DFT results

| Formula | Space group | Case | Method | Remark | Surface formation energy [J/m^2] |
|---|---|---|---|---|---|
| NbMoSi | Pnma | (001) surface, 4.0 Å film | HSE | doubtful: it includes the strain energy of another functional's geometry | 2.75 |